Simulation summary

| formula | case | theory | remark | result |
|---|---|---|---|---|
| the aqueous cleavage of the Ti-N bond of Ti(OOH)(OH)2-NHTi(OH)3 (a cluster model of titanium nitride in peroxide) by F⁻ | 3 further explicit waters, etchant at 1 mol/L, a path on which the metal first binds the new group | r2SCAN-D4/SMD//B3LYP-D4 | this method missed its lab check; includes the metal's uptake of water; the metal may hold too few waters; forms with a further bridge, which can be much lower, were left out | free energy of the pre-reaction complex with respect to the isolated reactants at 25 °C 9.9 kJ/mol; ΔG_TS1 relative to the sum of the isolated reactants (Ti–F bond making, T = 25 °C) 27.8 kJ/mol; relative free energy of the pre-cleavage intermediate carrying a new non-aqua ligand on the metal (25 °C, sum of isolated reactants set to zero) -19.6 kJ/mol; free energy of the second transition state (Ti–N bond breaking) relative to the isolated reactants at 25 °C 0.5 kJ/mol; ΔGPC relative to isolated reactants (T = 25 °C) -58.8 kJ/mol |
| the aqueous cleavage of the Si-O bond of Si(CH2Cl)(OH)2-OSiH3 (a cluster model of a low-k film or a silane's monolayer) by water | 3 further explicit waters, in pure water, associative path | ωB97M-V/SMD//B3LYP-D4 | this method missed its lab check | free energy of the pre-reaction complex with respect to the isolated reactants at 25 °C 11.3 kJ/mol; Gibbs energy change from the separated reactants to the first intermediate (adduct) at 25 °C 92.2 kJ/mol; Gibbs free energy change from the separated reactants to the second intermediate, an adduct, at 25 °C 78.5 kJ/mol; ΔGPC relative to isolated reactants (T = 25 °C) 25.5 kJ/mol |
| Si-N hydrolysis step in acidic wet etching of SiBN (modeled by the Si(NH2)3-NHBH2 cluster) with aqueous H3O⁺ | 3 added explicit waters, c(etchant) = 1 mol/L, along the associative path | PBE0-D3(BJ)/SMD//B3LYP-D4 | this method missed its lab check | free energy of the pre-reaction complex with respect to the isolated reactants at 25 °C -25.4 kJ/mol; ΔG_TS1 relative to the sum of the isolated reactants (Si–O bond making, T = 25 °C) -0.4 kJ/mol; Gibbs energy change from the separated reactants to the first intermediate (adduct) at 25 °C -28.9 kJ/mol; Gibbs free energy change from the isolated reactants to the second transition state (involving 3 H transfers) at 25 °C -10.7 kJ/mol; Gibbs free energy change from the separated reactants to the second intermediate, an adduct, at 25 °C -81.5 kJ/mol; G(TS3) − G(separated reactants) at 25 °C for forming the Si–O bond with 2 H transfers -21.9 kJ/mol |
| F⁻-induced Si–C bond scission in SiF3–CH3 (low-k SiCOH cluster model) in aqueous solution | 2 added explicit waters, c(etchant) = 1 mol/L, along the associative path | LC-ωPBE-D3(BJ)/SMD//B3LYP-D4 | this method missed its lab check | free energy of the pre-reaction complex with respect to the isolated reactants at 25 °C 37.1 kJ/mol; Gibbs free energy change for forming the intermediate adduct from the separated reactants at 25 °C -14.4 kJ/mol; Gibbs energy of the second transition state relative to the separated reactants (Si-O forms, Si-C breaks and H transfer, 25 °C) 112.7 kJ/mol; ΔGPC relative to isolated reactants (T = 25 °C) -113.7 kJ/mol |
| Si–O bond cleavage in SiF3-OB(OH)3⁻ (borosilicate glass cluster model) by HF in aqueous solution | 3 added explicit waters, c(etchant) = 1 mol/L, along the associative path | ωB97M-V/SMD//B3LYP-D4 | this method missed its lab check | free energy of the pre-reaction complex with respect to the isolated reactants at 25 °C 8.2 kJ/mol; ΔG_TS1 relative to the sum of the isolated reactants (Si–F bond making, T = 25 °C) 18.4 kJ/mol; Gibbs energy change from the separated reactants to the first intermediate (adduct) at 25 °C -19.1 kJ/mol; ΔG of TS2 vs. separated reactants (H transfer, 25 °C) 3.8 kJ/mol; Gibbs free energy change from the separated reactants to the second intermediate, an adduct, at 25 °C -5.1 kJ/mol; ΔG(TS3, Si–O formation) vs. separated reactants at 25 °C 4.4 kJ/mol |
| breaking of the Si-Ge bond in a cluster model of SiGe, Si(OH)3-GeH3, on reaction with HF2⁻ in the aqueous phase | 3 added explicit waters, c(etchant) = 1 mol/L, along the associative path | LC-ωPBE-D3(BJ)/SMD//B3LYP-D4 | this method missed its lab check | free energy of the pre-reaction complex with respect to the isolated reactants at 25 °C 14.8 kJ/mol; Gibbs energy of activation for TS1 measured from the separated reactants (Si-F formation and H transfer, 25 °C) 49.6 kJ/mol; Gibbs energy change from the separated reactants to the first intermediate (adduct) at 25 °C 37.0 kJ/mol; free energy of the second transition state (Si–Ge bond breaking and hydrogen transfer) with respect to the isolated reactants at 25 °C 63.1 kJ/mol; Gibbs free energy change at 25 °C from the separated reactants to the second intermediate, with the bond broken and a new group bonded to the central atom 42.3 kJ/mol; ΔGPC relative to isolated reactants (T = 25 °C) -87.3 kJ/mol |
| the aqueous cleavage of the Si-Si bond of SiH2(OH)-SiH2F (a cluster model of silicon) by OH⁻ | 3 further explicit waters, etchant at 1 mol/L, associative path | ωB97M-V/C-PCM//B3LYP-D4 | this method missed its lab check | free energy of the pre-reaction complex with respect to the isolated reactants at 25 °C -14.1 kJ/mol; Gibbs energy of activation for TS1 measured from the separated reactants (Si-O formation and H transfer, 25 °C) 26.2 kJ/mol; Gibbs energy change from the separated reactants to the first intermediate (adduct) at 25 °C -16.9 kJ/mol; ΔG_TS2 (Si-Si breaking, T = 25 °C, relative to the free reactants) 1.1 kJ/mol; Gibbs free energy change at 25 °C from the separated reactants to the second intermediate, with the bond broken and a new group bonded to the central atom -28.2 kJ/mol; free energy of the H-transfer transition state TS3 relative to the isolated reactants at 25 °C -22.9 kJ/mol |
| silicon nitride wet-etch step in which water, aided by H2SO4, cleaves the Si-N bond of the model cluster Si(OH)3-NH2 in aqueous solution | 3 extra explicit H2O, [preassociated etchant] = 1 M, associative mechanism | r2SCAN-D4/SMD//B3LYP-D4 | this method missed its lab check | free energy of the pre-reaction complex with respect to the isolated reactants at 25 °C -26.8 kJ/mol; ΔG_TS1 relative to the sum of the isolated reactants (Si–O bond making, T = 25 °C) -13.4 kJ/mol; Gibbs energy change from the separated reactants to the first intermediate (adduct) at 25 °C -33.9 kJ/mol; ΔG of TS2 vs. separated reactants (H transfer, 25 °C) -31.2 kJ/mol; Gibbs free energy change from the separated reactants to the second intermediate, an adduct, at 25 °C -28.6 kJ/mol; relative Gibbs energy of TS3 (Si-N scission and H transfer, 25 °C, separated reactants = 0) -10.8 kJ/mol |
| aqueous Si–Si oxidation with HO2⁻ as the oxidant at the SiF2-Si edge unit of a Si(100) cluster model (ten-atom Si cage, dangling bonds saturated with hydrogen) | 3 extra explicit H2O, [etchant] = 1 M, multistep oxidation pathway | ωB97M-V/SMD//B3LYP-D4 | this method missed its lab check | free energy of the pre-reaction complex with respect to the isolated reactants at 25 °C 22.5 kJ/mol; Gibbs free energy change for forming the intermediate adduct from the separated reactants at 25 °C -46.7 kJ/mol; G_rel of TS2 (Si–O formation + Si–Si scission + O–O scission + H transfer, 25 °C, zero at isolated reactants) -21.5 kJ/mol; ΔGPC relative to isolated reactants (T = 25 °C) -575.7 kJ/mol |
| the aqueous cleavage of the Si-O bond of Si(CH2NH2)(OH)2-OSiH3 (a cluster model of a low-k film or a silane's monolayer) by F⁻ | 3 further explicit waters, etchant at 1 mol/L, associative path | LC-ωPBE-D3(BJ)/SMD//B3LYP-D4 | this method missed its lab check | free energy of the pre-reaction complex with respect to the isolated reactants at 25 °C 0.0 kJ/mol; ΔG_TS1 relative to the sum of the isolated reactants (Si–F bond making, T = 25 °C) 22.6 kJ/mol; Gibbs free energy change for forming the intermediate adduct from the separated reactants at 25 °C 18.4 kJ/mol; free energy of the second transition state (Si–O bond breaking) relative to the isolated reactants at 25 °C 48.8 kJ/mol; ΔGPC relative to isolated reactants (T = 25 °C) 17.6 kJ/mol |
| aqueous-phase scission of the gallium–antimony bond in GaCl2(H2O)-SbH2 (a molecular model for GaSb) by HF | 3 extra explicit H2O, [etchant] = 1 M, incoming ligand coordinates to the metal first | ωB97M-V/SMD//B3LYP-D4 | this method missed its lab check; includes the metal's uptake of water; the metal may hold too few waters | free energy of the pre-reaction complex with respect to the isolated reactants at 25 °C 5.4 kJ/mol; Gibbs energy of activation for TS1 measured from the separated reactants (Ga-F formation and H transfer, 25 °C) 35.1 kJ/mol; G(first intermediate) − G(separated reactants) at 25 °C (intermediate with the bond intact and a new non-water group on the metal) 3.4 kJ/mol; ΔG of TS2 vs. separated reactants (H transfer, 25 °C) 78.3 kJ/mol; Gibbs energy of the 2nd intermediate with respect to the infinitely separated reactants at 25 °C (bond retained, new group other than water coordinated to the metal) 49.0 kJ/mol; G_rel of the 3rd TS (Ga-Sb bond-breaking step, T = 25 °C, zero at isolated reactants) 49.6 kJ/mol |
| aqueous oxidation of the Si-As bond of Si(OH)3-AsH2 (a cluster model of arsenic-doped silicon) by H2O2 | 3 extra explicit H2O, [etchant] = 1 M, multistep oxidation pathway | r2SCAN-D4/SMD//B3LYP-D4 | this method missed its lab check | free energy of the pre-reaction complex with respect to the isolated reactants at 25 °C 12.1 kJ/mol; Gibbs energy change from the separated reactants to the first intermediate (adduct) at 25 °C 56.5 kJ/mol; Gibbs free energy change from the separated reactants to the second intermediate, an adduct, at 25 °C 48.9 kJ/mol; Gibbs energy of the third transition state relative to the separated reactants (As-O forms, Si-As breaks, O-O breaks and H transfer, 25 °C) 53.1 kJ/mol; ΔGPC relative to isolated reactants (T = 25 °C) -380.2 kJ/mol |
| acid attack by aqueous H3O⁺ on the silicon nitride model cluster Si(NHSiH3)2(NH2)-NH2 with hydrolysis of its Si–N bond | 3 added explicit waters, c(etchant) = 1 mol/L, along the associative path | LC-ωPBE-D3(BJ)/SMD//B3LYP-D4 | this method missed its lab check | free energy of the pre-reaction complex with respect to the isolated reactants at 25 °C -20.1 kJ/mol; Gibbs energy change from the separated reactants to the first intermediate (adduct) at 25 °C -17.2 kJ/mol; Gibbs free energy change from the separated reactants to the second intermediate, an adduct, at 25 °C -7.6 kJ/mol; G(TS3, 2 H transfers) − ΣG(isolated reactants) at 25 °C -5.9 kJ/mol; ΔG(INT3, adduct) vs. separated reactants at 25 °C -59.0 kJ/mol; ΔG(TS4) vs. separated reactants (Si–N cleavage, 25 °C) -43.0 kJ/mol |
| Si-O hydrolysis step in acidic wet etching of SiO2 (modeled by the Si(OH)F2-OSiH3 cluster) with aqueous H3O⁺ | 3 added explicit waters, c(etchant) = 1 mol/L, along the associative path | r2SCAN-D4/SMD//B3LYP-D4 | this method missed its lab check; probably too high, as the hydronium must stay beside the bond | free energy of the pre-reaction complex with respect to the isolated reactants at 25 °C 28.9 kJ/mol; ΔG_TS1 relative to the sum of the isolated reactants (Si–O bond making, T = 25 °C) 57.0 kJ/mol; Gibbs energy change from the separated reactants to the first intermediate (adduct) at 25 °C 45.5 kJ/mol; ΔG of TS2 vs. separated reactants (H transfer, 25 °C) 64.7 kJ/mol; Gibbs free energy change from the separated reactants to the second intermediate, an adduct, at 25 °C 65.7 kJ/mol; ΔG(INT3, adduct) vs. separated reactants at 25 °C 64.1 kJ/mol |
| wet chemical oxidation of the Ge-Si bond in SiGe (cluster model Ge(SiH3)(OH)2-SiH3) by aqueous HOCl | 3 extra explicit H2O, [etchant] = 1 M, multistep oxidation pathway | ωB97M-V/C-PCM//B3LYP-D4 | this method missed its lab check | free energy of the pre-reaction complex with respect to the isolated reactants at 25 °C 13.4 kJ/mol; free energy of TS1 with respect to the isolated reactants at 25 °C (Si–O formation with 2 H transfers) 66.8 kJ/mol; ΔG for forming the first intermediate from the separated reactants at 25 °C, prior to bond cleavage 43.4 kJ/mol; Gibbs energy of the second intermediate relative to the separated reactants (with the bond whole, 25 °C) 26.3 kJ/mol; Gibbs energy of the third transition state relative to the separated reactants (Ge-O forms, Ge-Si breaks and O-Cl breaks, 25 °C) 66.6 kJ/mol; ΔGPC relative to isolated reactants (T = 25 °C) -374.6 kJ/mol |
| aqueous cleavage of the Ga-N bond of [Ga(OH)3-NH2]⁻ (a cluster model of GaN in an alkali) by H2O2 (keeping its O-O bond) | 3 extra explicit H2O, [etchant] = 1 M, incoming ligand coordinates to the metal first | ωB97M-V/C-PCM//B3LYP-D4 | this method missed its lab check; includes the metal's uptake of water; the metal may hold too few waters | free energy of the pre-reaction complex with respect to the isolated reactants at 25 °C -43.9 kJ/mol; ΔG_TS1 relative to the sum of the isolated reactants (Ga–O bond making, T = 25 °C) -8.8 kJ/mol; relative free energy of the pre-cleavage intermediate carrying a new non-aqua ligand on the metal (25 °C, sum of isolated reactants set to zero) -42.9 kJ/mol; free energy of the second transition state (Ga–N bond breaking) relative to the isolated reactants at 25 °C -33.0 kJ/mol; ΔGPC relative to isolated reactants (T = 25 °C) -47.9 kJ/mol |